Calculated properties

We ran HSE06 on r2SCAN geometries on SiGe (F-43m) with B replacing 3.7% of the Si atoms (8.7×10²⁰ cm⁻³) (ordered alloy phase, periodic dopants in the neutral charge state, undoped r2SCAN lattice vectors, spin-orbit effects omitted) (remark: not checked against measurements) and found that its impurity scattering potential for holes (rms matrix element times cell volume) at q = 0.65 Å⁻¹ and 0.43 eV from the valence band edge is 16 eV Å³.
When Si (Fd-3m) with In on 3.12% of the Si sites (1.5×10²¹ cm⁻³) (periodic array of neutral dopants, at the undoped r2SCAN lattice, no spin-orbit coupling) is calculated with LAK on r2SCAN geometries (remark: not checked against measurements), the impurity scattering potential for holes (rms matrix element times cell volume) at q = 0.82 Å⁻¹ and 0.32 eV from the valence band edge is 160 eV Å³.
We ran LAK on r2SCAN geometries on GaAs (F-43m) with Ge replacing 3.12% of the As atoms (6.9×10²⁰ cm⁻³) (periodic dopants in charge state q = 0, undoped lattice parameters from r2SCAN, w/o SOC) (remark: not checked against measurements) and found that its impurity scattering potential for holes (rms matrix element times cell volume) at q = 0.55 Å⁻¹ and 0.27 eV from the valence band edge is 83 eV Å³.
We ran DFT-r2SCAN on InAs (F-43m) with Zn replacing 1.56% of the In atoms (2.8×10²⁰ cm⁻³) (neutral dopant repeated periodically, cell clamped at the dopant-free r2SCAN+rVV10 lattice, SO coupling ignored) (remark: not checked against measurements) and found that its impurity scattering potential for holes (rms matrix element times cell volume) at q = 0.45 Å⁻¹ and 0.17 eV from the valence band edge is 36 eV Å³.
We ran LAK on r2SCAN geometries on the P-4m2 phase of Si3Ge with aluminum substituted for 1.56% of its germanium atoms (1.9×10²⁰ dopants per cm³) (ordered alloy phase, periodic dopants in the neutral charge state, undoped r2SCAN lattice vectors, spin-orbit effects omitted) (remark: not checked against measurements) and found that its impurity scattering potential for holes (rms matrix element times cell volume) at q = 0.40 Å⁻¹ and 0.08 eV from the valence band edge is 220 eV Å³.
When WS2 (2H polytype, P63/mmc) containing 7.7×10²⁰ Nb atoms per cm³ on 4.17% of its W lattice sites (ordered uncharged dopants in a bulk layered crystal, r2SCAN+rVV10-optimized lattice of the undoped material, spin-orbit effects ignored) is calculated with HSE06 on r2SCAN+rVV10 geometries (remark: not checked against measurements), the impurity scattering potential for holes (rms matrix element times cell volume) at q = 0.66 Å⁻¹ and 0.67 eV from the valence band edge is 89 eV Å³.
We ran HSE06 on r2SCAN geometries on c-Si (Fd-3m) at a substitutional B doping level of 3.9×10²⁰ cm⁻³ (atomic fraction 0.781%) (periodic dopants in charge state q = 0, undoped lattice parameters from r2SCAN, w/o SOC) (remark: not checked against measurements) and found that its impurity scattering potential for holes (rms matrix element times cell volume) at q = 0.50 Å⁻¹ and 0.23 eV from the valence band edge is 18 eV Å³.
When 3C-SiC:B (F-43m, [B] = 3.0×10²¹ cm⁻³, 6.25% of C sites) (periodic dopants in charge state q = 0, undoped lattice parameters from r2SCAN, w/o SOC) is calculated with LAK on r2SCAN geometries (remark: not checked against measurements), the impurity scattering potential for holes (rms matrix element times cell volume) at q = 1.02 Å⁻¹ and 0.17 eV from the valence band edge is 100 eV Å³.
We ran HSE06 on r2SCAN geometries on SiGe (F-43m) with B replacing 3.7% of the Ge atoms (8.7×10²⁰ cm⁻³) (ordered alloy phase, periodic dopants in the neutral charge state, undoped r2SCAN lattice vectors, spin-orbit effects omitted) (remark: not checked against measurements) and found that its impurity scattering potential for holes (rms matrix element times cell volume) at q = 0.65 Å⁻¹ and 0.43 eV from the valence band edge is 11 eV Å³.
We ran DFT-r2SCAN on Si (Fd-3m) with B on 3.12% of the Si sites (1.5×10²¹ cm⁻³) (periodic array of neutral dopants, at the undoped r2SCAN lattice, no spin-orbit coupling) (remark: not checked against measurements) and found that its impurity scattering potential for holes (rms matrix element times cell volume) at q = 0.82 Å⁻¹ and 0.32 eV from the valence band edge is 4 eV Å³.
When InAs (F-43m) with Ge on 6.25% of the As sites (1.1×10²¹ cm⁻³) (periodic array of neutral dopants, at the undoped r2SCAN+rVV10 lattice, no spin-orbit coupling) is calculated with TASK on r2SCAN geometries (remark: not checked against measurements), the impurity scattering potential for holes (rms matrix element times cell volume) at q = 0.73 Å⁻¹ and 0.26 eV from the valence band edge is 130 eV Å³.
When MoSe2 (2H polytype, P63/mmc) containing 3.2×10²⁰ As atoms per cm³ on 1% of its Se lattice sites (ordered uncharged dopants in a bulk layered crystal, r2SCAN+rVV10-optimized lattice of the undoped material, spin-orbit effects ignored) is calculated with TASK on r2SCAN+rVV10 geometries (remark: not checked against measurements), the impurity scattering potential for holes (rms matrix element times cell volume) at q = 0.44 Å⁻¹ and 0.25 eV from the valence band edge is 140 eV Å³.
When GaN in the P63mc structure containing 9.2×10²⁰ zinc impurities per cubic centimeter on 2.08% of the gallium lattice positions (periodic dopants in charge state q = 0, undoped lattice parameters from r2SCAN, w/o SOC) is calculated with TASK on r2SCAN geometries (remark: not checked against measurements), the impurity scattering potential for holes (rms matrix element times cell volume) at q = 0.61 Å⁻¹ and 0.17 eV from the valence band edge is 61 eV Å³.
We ran LAK on r2SCAN geometries on 3C-SiC:B (F-43m, [B] = 1.5×10²¹ cm⁻³, 3.12% of Si sites) (periodic dopants in charge state q = 0, undoped lattice parameters from r2SCAN, w/o SOC) (remark: not checked against measurements) and found that its impurity scattering potential for holes (rms matrix element times cell volume) at q = 0.72 Å⁻¹ and 0.16 eV from the valence band edge is 25 eV Å³.
We ran HSE06 on r2SCAN geometries on InP (F-43m) with Be replacing 3.7% of the In atoms (7.3×10²⁰ cm⁻³) (neutral dopant repeated periodically, cell clamped at the dopant-free r2SCAN+rVV10 lattice, SO coupling ignored) (remark: not checked against measurements) and found that its impurity scattering potential for holes (rms matrix element times cell volume) at q = 0.62 Å⁻¹ and 0.28 eV from the valence band edge is 5 eV Å³.
When GaAs (F-43m) with Be replacing 3.7% of the Ga atoms (8.1×10²⁰ cm⁻³) (periodic dopants in charge state q = 0, undoped lattice parameters from r2SCAN, w/o SOC) is calculated with HSE06 on r2SCAN geometries (remark: not checked against measurements), the impurity scattering potential for holes (rms matrix element times cell volume) at q = 0.64 Å⁻¹ and 0.34 eV from the valence band edge is 12 eV Å³.
When InAs (F-43m) with Zn on 3.7% of the In sites (6.6×10²⁰ cm⁻³) (periodic array of neutral dopants, at the undoped r2SCAN+rVV10 lattice, no spin-orbit coupling) is calculated with TASK on r2SCAN geometries (remark: not checked against measurements), the impurity scattering potential for holes (rms matrix element times cell volume) at q = 0.60 Å⁻¹ and 0.28 eV from the valence band edge is 12 eV Å³.
We ran TASK on r2SCAN geometries on 3C-SiC (F-43m) with Al on 0.926% of the Si sites (4.5×10²⁰ cm⁻³) (periodic array of neutral dopants, at the undoped r2SCAN lattice, no spin-orbit coupling) (remark: not checked against measurements) and found that its impurity scattering potential for holes (rms matrix element times cell volume) at q = 0.48 Å⁻¹ and 0.05 eV from the valence band edge is 51 eV Å³.
We ran TASK on r2SCAN+rVV10 geometries on 2H-MoTe2 (P63/mmc) with Nb on 3.12% of the Mo sites (4.1×10²⁰ cm⁻³) (bulk layered crystal, periodic array of neutral dopants, at the undoped r2SCAN+rVV10 lattice, no spin-orbit coupling) (remark: not checked against measurements) and found that its impurity scattering potential for holes (rms matrix element times cell volume) at q = 0.89 Å⁻¹ and 0.13 eV from the valence band edge is 40 eV Å³.
When GaN in the P63mc structure containing 9.2×10²⁰ beryllium impurities per cubic centimeter on 2.08% of the gallium lattice positions (periodic dopants in charge state q = 0, undoped lattice parameters from r2SCAN, w/o SOC) is calculated with HSE06 on r2SCAN geometries (remark: not checked against measurements), the impurity scattering potential for holes (rms matrix element times cell volume) at q = 0.61 Å⁻¹ and 0.17 eV from the valence band edge is 30 eV Å³.
We ran HSE06 on r2SCAN geometries on GaAs (F-43m) with C replacing 3.12% of the As atoms (6.9×10²⁰ cm⁻³) (periodic dopants in charge state q = 0, undoped lattice parameters from r2SCAN, w/o SOC) (remark: not checked against measurements) and found that its impurity scattering potential for holes (rms matrix element times cell volume) at q = 0.55 Å⁻¹ and 0.27 eV from the valence band edge is 51 eV Å³.
We ran DFT-r2SCAN on In-substituted 3C-SiC (F-43m, 1.56% of the C sublattice, dopant concentration 7.6×10²⁰ cm⁻³) (periodic dopants in charge state q = 0, undoped lattice parameters from r2SCAN, w/o SOC) (remark: not checked against measurements) and found that its impurity scattering potential for holes (rms matrix element times cell volume) at q = 0.62 Å⁻¹ and 0.14 eV from the valence band edge is 24 eV Å³.
When SiGe (F-43m) with B replacing 3.12% of the Ge atoms (7.3×10²⁰ cm⁻³) (ordered alloy phase, periodic dopants in the neutral charge state, undoped r2SCAN lattice vectors, spin-orbit effects omitted) is calculated with TASK on r2SCAN geometries (remark: not checked against measurements), the impurity scattering potential for holes (rms matrix element times cell volume) at q = 0.57 Å⁻¹ and 0.34 eV from the valence band edge is 44 eV Å³.
When InAs (F-43m) with Be replacing 3.12% of the In atoms (5.6×10²⁰ cm⁻³) (neutral dopant repeated periodically, cell clamped at the dopant-free r2SCAN+rVV10 lattice, SO coupling ignored) is calculated with TASK on r2SCAN geometries (remark: not checked against measurements), the impurity scattering potential for holes (rms matrix element times cell volume) at q = 0.52 Å⁻¹ and 0.24 eV from the valence band edge is 38 eV Å³.